Computed values

The reaction [C6H6N]* + GaMe3 → Me* + [C6H6N]GaMe2 (GaMe3 = trimethylgallium) at a full inhibitor layer of aniline (bound by aniline + OH* → C6H6N* + H2O; 4.5 per nm²) on amorphous Al2O3 with 7.2 OH per nm² (1.11 nm² cell) was studied in r2SCAN+rVV10 (remark: not checked against measurements; from a constrained structure, not a true saddle; one patch of a glass that a learned potential made; the slab has a lower form), where its transition-state energy referenced to the reactants at infinite separation equals 2.04 eV and its E_TS − E_IS, with the adsorbed state as initial state (IS) equals 2.46 eV. The reaction O-H* + HfCl4 → O-HfCl3* + HCl at a full inhibitor layer of hexanethiol (bound by HexSH + OH* → C6H13S* + H2O; 4.2 per nm²) on a-HfO2 (6.7 OH/nm²) (A = 1.19 nm² per cell) was studied in HSE06-D3(BJ)//r2SCAN+rVV10 (remark: not checked against measurements; from a constrained structure, not a true saddle; one patch of a glass that a learned potential made; the true top may be higher), where its transition-state energy referenced to the reactants at infinite separation equals 0.05 eV, its E_TS − E_IS, with the adsorbed state as initial state (IS) equals 1.20 eV and its ΔE_TS, inhibited minus uninhibited surface, each at its best site equals 1.82 eV. The reaction aniline → NHPh* + H* (by N-H scission) on hydroxylated wurtzite ZnO(0001), with 5.6 bridging OH per nm² (1.08 nm² cell) was studied in optB88-vdW//r2SCAN+rVV10 (remark: r2SCAN+rVV10 missed its lab check on barriers; the polar slab has an unscreened field), where its transition-state energy referenced to the reactants at infinite separation equals -1.17 eV. Within rev-vdW-DF2//r2SCAN+rVV10, the reaction TiCl4 → TiCl2* + Cl* + Cl* (in which further bonds part too) on bare (110) face of molybdenum (A = 1.12 nm² per cell) (remark: r2SCAN+rVV10 missed its lab check on barriers; a higher saddle may lie on the way; an unconfirmed saddle; the saddle may be that of another motion) is found to have a transition-state energy referenced to the reactants at infinite separation of -3.65 eV and a largest on-path barrier, referenced to a local minimum along the path of 0.01 eV. Within optB88-vdW//r2SCAN+rVV10, the reaction Mo(cht)(CO)3 → C10H7MoO3* + H* (by C-H scission; Mo(cht)(CO)3 = tricarbonyl(cycloheptatriene)molybdenum) on bare W(110) (1.13 nm² cell) (remark: r2SCAN+rVV10 missed its lab check on barriers) is found to have a transition-state energy referenced to the reactants at infinite separation of -4.71 eV. The reaction [C2H3O2]* + Ru(tmm)(CO)3 → [C2H3O2]Ru(tmm)(CO)2* + CO (Ru(tmm)(CO)3 = tricarbonyl(trimethylenemethane)ruthenium) at a full inhibitor layer of acetic acid (bound by AcOH + OH* → C2H3O2* + H2O; 4.1 per nm²), less one molecule per cell, on a-TiO2 (4.1 OH/nm²) (A = 1.46 nm² per cell) was studied in rev-vdW-DF2//r2SCAN+rVV10 (remark: not checked against measurements; an unconfirmed saddle; one patch of a glass that a learned potential made), where its transition-state energy referenced to the reactants at infinite separation equals 1.31 eV and its E_TS − E_IS, with the adsorbed state as initial state (IS) equals 2.00 eV. Within rev-vdW-DF2//r2SCAN+rVV10, the reaction [C4H9S]* + MoO2Cl2 → Cl* + [C4H9S]MoO2Cl at a full inhibitor layer of butanethiol (bound by BuSH → C4H9S* + ½ H2; 6.1 per nm²) on bare (111) face of copper (A = 1.48 nm² per cell) (remark: not checked against measurements; a lower path may exist; from a constrained structure, not a true saddle) is found to have a transition-state energy referenced to the reactants at infinite separation of 1.79 eV and an E_TS − E_IS, with the adsorbed state as initial state (IS) of 2.30 eV. Within r2SCAN on r2SCAN+rVV10 geometries, the reaction Si-H + HF → Si-F + H2 of one molecule with one Si-H bond in hydrogenated silicon nitride glass (SiN:H, H atomic fraction 20%) represented by Si44N62H26 (single representative bond, r = 1.47 Å, attacked Si: r(Si-H) = 1.47 Å, r(Si-N) = 1.72/1.75/1.85 Å, leaving H: bound to 1 Si) (remark: barely checked against measurements; the glass is a bond-switching model; probably about 0.2 eV too low, to judge by coupled cluster on molecules) is found to have a relative TS energy ΔE_TS (w.r.t. the gas-phase reactant and guest-free glass) of 1.38 eV. Within rev-vdW-DF2//r2SCAN+rVV10, the reaction O-H* + Ru(EtCp)2 → O-Ru(EtCp)* + EtCpH (Ru(EtCp)2 = bis(ethylcyclopentadienyl)ruthenium) at a full inhibitor layer of benzoic acid (bound by PhCOOH + OH* → C7H5O2* + H2O; 0.7 per nm²) on model SiOCH: methylated a-SiO2, 2.8 Si-CH3 nm⁻², 1.4 OH nm⁻² (A = 1.45 nm² per cell) (remark: not checked against measurements; an unconfirmed saddle; one patch of a glass that a learned potential made; the slab may have a lower form) is found to have a transition-state energy referenced to the reactants at infinite separation of 1.67 eV, an E_TS − E_IS, with the adsorbed state as initial state (IS) of 2.42 eV and a ΔE_TS, inhibited minus uninhibited surface, each at its best site of 0.47 eV. Within r2SCAN on r2SCAN+rVV10 geometries, the reaction Si-N + H2O → Si-OH + H-N of one molecule with one Si-N bond in Si36N22C28H54 model of a-SiCN:H at 39 at% H (averaged over 3 representative bonds) (remark: barely checked against measurements; the glass is a bond-switching model; probably about 0.2 eV too low, to judge by coupled cluster on molecules; at some sites the attacked bond doesn't fully break) is found to have a relative TS energy ΔE_TS (w.r.t. the gas-phase reactant and guest-free glass) of 1.78 eV and an E_act with respect to the molecule's most favorable state next to the bond of 2.00 eV. Within optB88-vdW//r2SCAN+rVV10, the reaction [C2F3O2]* + MoO2Cl2 → Cl* + [C2F3O2]MoO2Cl at a full inhibitor layer of CF3COOH (bound by CF3COOH + NH2* → C2O2F3* + NH3; 3.4 per nm²), less one molecule per cell, on amorphous Si3N4 surface with 4.3 NH2 nm⁻² and 4.3 NH nm⁻² (A = 1.16 nm² per cell) (remark: not checked against measurements; its edge-sharing tetrahedra may be unusually reactive; one patch of a glass that a learned potential made; the slab has a lower form) is found to have a transition-state energy referenced to the reactants at infinite separation of 0.95 eV, an E_TS − E_IS, with the adsorbed state as initial state (IS) of 1.96 eV, an E(adsorbed products) − E(separated reactants) of -0.01 eV and an E(separated products) − E(separated reactants) of 0.69 eV. Within optB88-vdW//r2SCAN+rVV10, the reaction [C4H9S]* + TiCl4 → Cl* + [C4H9S]TiCl3 at a full inhibitor layer of butanethiol (bound by BuSH → C4H9S* + ½ H2; 5.7 per nm²) on bare Ru(0001) (1.57 nm² cell) (remark: not checked against measurements; from a constrained structure, not a true saddle; the top may be a constrained point on the way into the layer) is found to have a transition-state energy referenced to the reactants at infinite separation of 1.81 eV. Within ωB97M-V//r2SCAN+rVV10, the reaction O-H* + Hf(NMe2)4 → O-Hf(NMe2)3* + HNMe2 (Hf(NMe2)4 = tetrakis(dimethylamido)hafnium) at a full inhibitor layer of bis(dimethylamino)dimethylsilane (bound by SiMe2(NMe2)2 + H* → SiC4H12N* + C2H7N; 3.1 per nm²), less one molecule per cell, on amorphous Ta2O5 with 4.7 OH per nm² (1.27 nm² cell) (remark: not checked against measurements; from a constrained structure, not a true saddle; one patch of a glass that a learned potential made; the slab has a lower form) is found to have a transition-state energy referenced to the reactants at infinite separation of -0.88 eV and an E_TS − E_IS, with the adsorbed state as initial state (IS) of 0.16 eV. Within HSE06-D3(BJ)//r2SCAN+rVV10, the reaction SiH2(g) + Cl* → SiH2Cl* (insertion in a surface bond) at a surface Ge atom next to Ge on (2×1) phase of Cl-covered Si(001) (A = 2.36 nm² per surface cell) (remark: not checked against measurements; a lower path may exist; a structure isn't fully relaxed) is found to have an apparent barrier referenced to separated reactants of -1.87 eV. Within rev-vdW-DF2 on r2SCAN+rVV10 geometries, the reaction Si-O + NH3 → Si-NH2 + H-O of one molecule with one Si-O bond in amorphous SiO_x (x = 1.75) in a supercell of composition Si40O70 (local geometry of one site selected for a low transition state: Si–O 1.63 Å, Si–O–Si 137°, 4 O nearest neighbours at the attacked Si, 2 Si at the leaving O) (remark: barely checked against measurements; the glass is a bond-switching model; probably about 0.2 eV too low, to judge by coupled cluster on molecules) is found to have a relative TS energy ΔE_TS (w.r.t. the gas-phase reactant and guest-free glass) of 0.39 eV and an E_act with respect to the molecule's most favorable state next to the bond of 1.02 eV. The reaction Hf-O + H2O → Hf-OH + H-O of one molecule with one Hf-O bond in Hf2Si2O5N2 in the amorphous state (single 2.21 Å bond picked for low TS energy, attacked Hf 6-fold coordinated by O, leaving O 3-fold coordinated by Hf with its other bonds at 99° and 137° to this one) was studied in rev-vdW-DF2 on r2SCAN+rVV10 geometries (remark: barely checked against measurements; a learned potential made the glass; other bonds change too; probably about 0.2 eV too low, to judge by coupled cluster on molecules; the search is unsure in glasses with a metal; the attacked bond doesn't fully break), where its relative TS energy ΔE_TS (w.r.t. the gas-phase reactant and guest-free glass) equals -0.84 eV and its E_act with respect to the molecule's most favorable state next to the bond equals 0.80 eV.